Simulation summary

compound & space group & system & functional & remark & result \\
\hline
amorphous Al2O3 on amorphous InGaZnO4 & - & O atom (bonded to 1 H at 0.98 Å and 2 In at 2.11 to 2.20 Å; bonded to the added H; 4.1 Å into the amorphous InGaZnO4 from the interface) at C on O's site with added H (charge +7; 2.8 Å into the amorphous InGaZnO4 from the interface) in a stack & r2SCAN ΔSCF on HSE06 geometries & atoms' shifts narrowly missed their lab check; one small model of the interface; includes a wider rearrangement of the stack; an unsure alignment; atoms move off their sites & core-level O 1s binding-energy shift (relative to the same atom without the defect) 2.64 eV \\
Si(111), with one F on each top Si atom, after adsorbing 10.4 F per nm² & - & 1.15 nm² cell & r2SCAN+rVV10 & a rebuilt layer, which a real surface needn't reach & number of broken back bonds in the cell 14 \\
reaction Ru(cymene)(chd)* → Ru(cyclo[C(C(CH3)2)CHCHC(CH3)CHCH])(chd)* + H* on Ru(0001) precovered with 5.0 O per nm² & - & 1.59 nm² cell, chd: 1,3-cyclohexadiene, cymene: p-cymene & harmonic transition-state theory on RPBE//rev-vdW-DF2 & may be too fast, as any rise to the separated fragments isn't counted; the reactant is unbound in this method, so this means little & log10 of the forward rate constant in s⁻¹ (200 °C) -3.9; log10 of the forward rate constant in s⁻¹ (300 °C) -1.0; log10 of the forward rate constant in s⁻¹ (400 °C) 1.0 \\
a-In–Ga–Zn–O with cation ratio In:Ga:Zn = 3:1:1 & - & Ga atom (bonded to 4 O; 3.27 Å from the defect) at interstitial H (charge -1; as H on metal; nearest metals In at 1.9 Å, In at 1.9 Å, Ga at 3.2 Å, Ga at 3.3 Å and Ga at 3.3 Å) & HSE06 on r2SCAN geometries & such values missed their lab check; a learned potential made the glass; usually not the lowest form at this charge; the sign means little, as η is near 1 & quadrupole coupling C_Q of ⁷¹Ga -23.0 MHz \\
otherwise clean Ge(111)-2×2 with adatoms & - & reaction Br* + H* → HBr(g) (recombinative desorption) at an adatom and the nearest rest atom (Ge-Br and Sn-H), 1.66 nm² cell & r2SCAN+rVV10 & this method missed its lab check on barriers & activation barrier 1.02 eV; reverse barrier (from the adsorbed products) 0.07 eV; overall barrier (largest rise from any state to a later one, desorption included) 1.22 eV \\
ZrSiO4 & I41/amd & F on O's site next to a vacancy of Zr, charge 0, spin 1/2, about C1 symmetry, nucleus: Si with 4 O at 1.60 to 1.69 Å, 1.69 Å from the atom with the most spin & HSE06 & this charge is never the stable one & net spin on the atom (in its Voronoi cell) -0.005 electrons; net s spin on the atom (in its PAW sphere) -0.004 electrons; net p spin on the atom (in its PAW sphere) -0.009 electrons; net d spin on the atom (in its PAW sphere) 0.002 electrons \\
amorphous In-Zn oxide (In:Zn = 1:1) & - & 13 O atoms (those within 4 Å of the defect) at an O vacancy holding one H (charge -1; as H on metal; the missing O was bonded to 3 In; nearest metals In at 2.1 Å, In at 2.2 Å, In at 2.3 Å, Zn at 3.1 Å and Zn at 3.2 Å) & r²SCAN & not checked against measurements; a learned potential made the glass; it may ionize in a larger cell; metals trap two of the electrons, and in HSE06 such forms are almost never as stable as charge +1; without the cell's charged background, about 0.2 eV higher per unit of positive charge & mean initial-state O 1s binding-energy shift (relative to the same atoms without the defect) -0.11 eV \\
amorphous Ga-Zn oxide (Ga:Zn = 1:1) & - & O atom (bonded to 1 Ga and 3 Zn at 1.88 to 2.13 Å), defect-free, quenched sample 3 & r2SCAN with semicore states & such values missed their lab check; a learned potential made the glass & quadrupole coupling C_Q of ¹⁷O -1.70 MHz \\
monoclinic ZrO2 & P21/c & La on Zr's site next to interstitial H, charge +1, spin 1/2, about C1 symmetry, nucleus: O with 3 Zr at 2.15 to 2.25 Å and 1 La at 2.41 Å, 4.48 Å from the atom with the most spin & r2SCAN on HSE06 geometries & a lower, rearranged state exists; in a test radical the isotropic part was over 25% off the all-electron value & isotropic ¹⁷O hyperfine coupling a -4.30 MHz; axial ¹⁷O hyperfine coupling b (A∥ = a + 2b) -3.10 MHz \\
bare Cu(111) surface & - & one impact of a neutral 25 eV Xe atom, impact along the surface normal, target point offset 0.1 Å from the highest Cu, lateral distances 0.10 Å to top Cu and 1.36 Å to subsurface Cu (2.1 Å deep), substrate temperature 0 K & r2SCAN molecular dynamics & not checked against measurements; one trajectory, not a mean & number of the slab's bonds left broken 0.00 \\
Al(dmap)I2 adsorbed on Al/Cu-terminated η2-CuAl(001) (axes b < c < a) & - & dmap: 1-dimethylamino-2-propoxide & detailed balance with unit sticking on r2SCAN+rVV10//rev-vdW-DF2 & the same calculation in rev-vdW-DF2 missed its lab check on binding energies; some starts fell apart, so it may be short-lived & log10 of the desorption rate constant in s⁻¹ (200 °C) -7.7; log10 of the desorption rate constant in s⁻¹ (300 °C) -3.0; log10 of the desorption rate constant in s⁻¹ (400 °C) 0.2 \\
gaseous S(NEtMe)2 & - & name: bis(ethylmethylamido)sulfur & PBE0-D3(BJ)//ωB97X-D3(BJ) & not checked against measurements & vertical ionization energy 7.80 eV; adiabatic ionization energy 6.93 eV \\
pre-reaction complex of the gas-phase protolysis IrCl₃ + HCOOH → Ir(HCOO)Cl₂ + HCl & - & on the triplet surface & ωB97X-D3(BJ) & - & Ir-Cl distance (bond that the reaction breaks) 2.30 Å; Ir-Cl Mayer bond order (bond that the reaction breaks) 0.79; H-O distance (bond that the reaction breaks) 1.01 Å; H-O Mayer bond order (bond that the reaction breaks) 0.82; Ir-O distance (bond that the reaction forms) 2.10 Å; Ir-O Mayer bond order (bond that the reaction forms) 0.39 \\
gas-phase abstraction Mo(PhEt)2 + OH → Mo(cyclo[C(CH2CH2)CHCHCHCHCH])(PhEt) + H2O & - & PhEt: ethylbenzene & PBE0-D3(BJ) on a saddle from the learned potential OrbMol-v2 & not checked against measurements; DFT didn't confirm this saddle & transition-state electronic energy relative to the separated reactants (doublet path) -22.4 kJ/mol \\
pair of neutral Os and Ir atoms in vacuum & - & lowest-energy state found, separate α and β spatial orbitals & scalar-relativistic r2SCAN & - & net number of unpaired spins (0.45 Å apart) 1; net number of unpaired spins (0.5 Å apart) 3; net number of unpaired spins (0.6 Å apart) 3; net number of unpaired spins (0.7 Å apart) 5; net number of unpaired spins (0.8 Å apart) 5; net number of unpaired spins (0.9 Å apart) 5 \\
amorphous InGaZnO4 (cooled at 3 K/ps) & - & Ga atom (bonded to 4 O at 1.80 to 1.89 Å), defect-free, quenched sample 6 & LAK on r2SCAN geometries & such values missed their lab check; a learned potential made the glass & quadrupole coupling C_Q of ⁷¹Ga 21.6 MHz \\
bare GaAs(110) & - & reaction AsH3(g) → AsH2* + H* (dissociative adsorption; AsH2 goes to the Ga atom and H to the Sb atom) at two bonded surface atoms (bare Ga and bare Sb), periodic surface cell, 1.35 nm² & transition-state theory on HSE06-D3(BJ)//r2SCAN+rVV10 & r2SCAN+rVV10 missed its lab check on barriers & log10 of the rate of crossing the barrier in s⁻¹ (from the gas at 1 Torr, per free site, 400 °C) 0.0; log10 of the rate of crossing the barrier in s⁻¹ (from the gas at 1 Torr, per free site, 550 °C) 0.5; log10 of the rate of crossing the barrier in s⁻¹ (from the gas at 1 Torr, per free site, 700 °C) 1.0; log10 of the rate constant of crossing the barrier in s⁻¹ (from the adsorbed state, 400 °C) 4.5; log10 of the rate constant of crossing the barrier in s⁻¹ (from the adsorbed state, 550 °C) 6.0; log10 of the rate constant of crossing the barrier in s⁻¹ (from the adsorbed state, 700 °C) 7.1 \\
ordered Hf₀.₅Zr₀.₅O₂ & Pc & substitutional silicon impurity at the hafnium site paired with a vacancy on the oxygen sublattice, polar orthorhombic phase, Hf and Zr in alternate (001) planes, charge +1, spin 1/2, on the O site with 2 Hf and 2 Zr at a mean 2.19 Å, about C1 symmetry, nucleus: O with 2 Zr at 2.05 to 2.10 Å and 1 Hf at 2.14 Å, 5.09 Å from the atom with the most spin & HSE06 & this charge is never the stable one & net p spin on the atom (in its PAW sphere) 0.008 electrons \\
WC & P-6m2 & random substitution of tungsten by ruthenium, c = 11.8/100 per lattice site, or 24% relative to W sites only & PBEsol & - & density of states at the Fermi level 0.27 states/(eV atom) \\
Ge(110):H (1 H per top Ge) & - & etch step (*Ge)(*GeH)GeF2 + HF(g) → (*GeH)GeF3 + *GeH (HF breaking the Ge-Ge back bond; once the site has reacted with 1 HF), supercell cross-section 1.36 nm² & HSE06-D3(BJ)//r2SCAN+rVV10 & its k-points omit Γ, so the gap may be too wide & computed gap of the thin slab with its surface states (before the step) 2.41 eV; highest occupied level of the slab (before the step, relative to vacuum) -5.42 eV; lowest unoccupied level of the slab (before the step, relative to vacuum) -3.01 eV; computed gap of the thin slab with its surface states (at the transition state) 1.76 eV; computed gap of the thin slab with its surface states (with the products adsorbed) 2.42 eV \\
bixbyite In₂O₃ & Ia-3 & substitutional fluorine impurity at the oxygen site paired with a substitutional silicon impurity at the indium site, charge +2, C1 symmetry, local vibrational mode: the 4th highest of 5, mainly a stretch of O-Si & r²SCAN & its lab check passed, but had no case like this & isotope shift of the harmonic wavenumber (³⁰Si in place of ²⁸Si at the defect's Si) -5.1 cm-1 \\
periclase (MgO) & - & substitutional carbon impurity at the oxygen site, spin magnetic moments of 0 and 1 μB in charge states +4 and +3, respectively & r²SCAN & it has rearranged away from the named sites; one charge is never the lowest (negative U); an unsure charge correction; such values missed their lab check & relaxation energy (charge +4, from the geometry of charge +3) 2.01 eV; Huang Rhys factor (charge +4, from the geometry of charge +3) 29; effective phonon energy (charge +4, along the +4/+3 configuration coordinate) 66 meV; relaxation energy (charge +3, from the geometry of charge +4) 2.89 eV; Huang Rhys factor (charge +3, from the geometry of charge +4) 56; effective phonon energy (charge +3, along the +4/+3 configuration coordinate) 48 meV \\
V_O near the a-SiO₂/β-Ga₂O₃(-201) interface & - & 1.0 Å into the β-Ga2O3 from interface 1, total charge +2, reaction: H in the O vacancy + H on a nearby anion → the vacancy + H2 & r²SCAN & one path at one site in one model; only H's modes are counted; not checked against measurements & zero-point correction to the forward barrier (with hydrogen) -0.166 eV; zero-point correction to the forward barrier (with deuterium) -0.117 eV; zero-point correction to the reverse barrier (with hydrogen) 0.001 eV; zero-point correction to the reverse barrier (with deuterium) 0.001 eV; zero-point correction to the reaction energy (with hydrogen) -0.167 eV; zero-point correction to the reaction energy (with deuterium) -0.118 eV \\
second transition state in the aqueous cleavage of the Si-O bond of Si(OH)3-OGe(OH)3 (a cluster model of SiGe's oxide) by HO2⁻ (keeping its O-O bond) & - & 3 further explicit waters, etchant at 1 mol/L, associative path; at this point: Si-O breaks & ωB97M-V/SMD//B3LYP-D4 & - & Si-O Wiberg bond order (bond to the leaving group) 0.23; intrinsic atomic orbital charge on the central Si 1.88 e; intrinsic atomic orbital charge on the leaving O -0.99 e \\
H_i near the Si₃N₄/GaN interface, both polar faces of GaN & - & Ga-face (0001) GaN/amorphous Si₃N₄ interface 1, 1.0 Å on the a-Si₃N₄ side, bonded to 1 N in charge state +1, to 1 Si in charge state -1 & TASK & one site in one model; a metastable level in HSE06; the defect moves or rebonds away from this site; the same calculation in HSE06 missed its lab check & transition level above valence band of GaN (0/-1) 0.79 eV \\
dimerized Si₀.₅Ge₀.₅(100)-(2×1) with all dimer atoms singly capped by chlorine & - & etch step (*Ge)GeCl3 + *Si-Cl → *Ge-*Si + GeCl4(g), where the two that stay were already bonded before the step (GeCl4 leaving, with a neighbour's Cl; once the site has reacted with 2 HCl), on the Ge atom starting with three Ge–Cl bonds (2.15, 2.15, 2.16 Å) and one Ge–Ge bond (2.49 Å), rupture of the 2.49 Å bond, 1.22 nm² per cell & HSE06-D3(BJ)//r2SCAN+rVV10 & r2SCAN+rVV10 missed its lab check on barriers; a better way to the gas may need less; includes the strain of a crowded layer; one random arrangement of the alloy & overall barrier (largest rise from any state to a later one, desorption included) 2.10 eV \\
AlN(10-10) slab with each top Al terminated by a single NH₂ and each top N by a single H & - & C atom (in CH6AlN2; bonded to 3 H and Al) of the adsorbed product of the step N-AlMe2* + N2H4 → N-AlMe(NHNH2)* + CH4 (earlier: AlMe3 monomer binds at N-H and loses Me as CH4), areal coverage of 1.08 per square nanometer & r2SCAN+rVV10 & the product may have lower forms & shortest bond length C-H 1.09 Å; longest bond length C-H 1.10 Å; bond length C-Al 1.99 Å; height above the adsorbate-free surface's top heavy atom 1.4 Å \\
SiO₂(101) surface (α-cristobalite) bearing 4.9 OH/nm² as single silanols & - & reaction O-H* + CrO2Cl2 → O-CrO2Cl* + HCl (first ligand exchange), periodic surface cell, 1.63 nm² & transition-state theory on rev-vdW-DF2//r2SCAN+rVV10 & r2SCAN+rVV10 missed its lab check on barriers & log10 of the rate of crossing the barrier in s⁻¹ (from the gas at 1 Torr, per free site, 100 °C) -4.6; log10 of the rate of crossing the barrier in s⁻¹ (from the gas at 1 Torr, per free site, 200 °C) -3.6; log10 of the rate of crossing the barrier in s⁻¹ (from the gas at 1 Torr, per free site, 300 °C) -3.0; log10 of the rate of crossing the barrier in s⁻¹ (from the gas at 1 Torr, per free site, 400 °C) -2.5; log10 of the rate constant of crossing the barrier in s⁻¹ (from the adsorbed state, 100 °C) 2.9; log10 of the rate constant of crossing the barrier in s⁻¹ (from the adsorbed state, 200 °C) 4.7 \\
InP & F-43m & Li in an interstitial site at the intrinsic (111) stacking fault, charge state +1, relative to its most stable bulk site on the lower-energy side of the polar fault & r2SCAN (VASP) & not checked against measurements; uncertain by about 0.005 eV from the potential step across the fault & site energy (11.6 Å from the fault's middle towards the cation face, beside 4 In and 6 P) 0.518 eV; site energy (12.5 Å from the fault's middle towards the anion face, beside 4 In and 6 P) 0.550 eV \\
NH₃-aided aqueous reaction of water with the SiGe model cluster Si(GeH₃)₃-GeH₃ that breaks the Si–Ge bond & - & 3 added explicit waters, c(etchant) = 1 mol/L, along the associative path & ωB97M-V/SMD//B3LYP-D4 & this method missed its lab check & Gibbs energy of the reactant complex relative to the separated reactants (25 °C) 27.3 kJ/mol; Gibbs energy of the first transition state relative to the separated reactants (Si-O forms and H transfer, 25 °C) 88.1 kJ/mol; Gibbs energy of the first intermediate relative to the separated reactants (adduct, 25 °C) 73.1 kJ/mol; Gibbs energy of the second transition state relative to the separated reactants (Si-Ge breaks, 25 °C) 90.7 kJ/mol; Gibbs energy of the second intermediate relative to the separated reactants (with the bond broken and a new group on the center, 25 °C) 62.2 kJ/mol; Gibbs energy of the third transition state relative to the separated reactants (H transfer, 25 °C) 75.4 kJ/mol \\
NH₂/NH-terminated β-Si₃N₄(0001) (6.0 NH₂ nm⁻², 6.0 NH nm⁻²) & - & loss peak (mostly the scissor of NH2 bonded to Si) in the infrared difference spectrum (after less before, reacting groups only, field normal to the surface, 20 cm-1 line width) of the step N-H* + Mo(NtBu)2(NMe2)2 → N-Mo(NtBu)2(NMe2)* + HNMe2, supercell cross-section 1.5 nm² & r2SCAN+rVV10 & not checked against measurements; the product may have lower forms & infrared intensity lost (per cell, as that of one line of the same height) 57 km/mol \\
an adlayer of atomic Ru on Al/Ru-terminated RuAl(110) & - & 1.01 nm² cell & r2SCAN+rVV10//rev-vdW-DF2 & not checked against measurements; lies above a mixture of thinner and denser layers in rev-vdW-DF2; the slab's lower magnetic state isn't used & mean formation energy per adsorbate (9.9 per nm², against Ru(s)) 0.82 eV; mean formation energy per adsorbate (11.8 per nm², against Ru(s)) 0.68 eV; mean formation energy per adsorbate (13.8 per nm², against Ru(s)) 0.62 eV \\